Simulation summary

Formula & Space group & Method & Average electron effective mass [mₑ] \\
\hline
C6 Ge5 Sn1 & P31m & PBEsol & 0.34 \\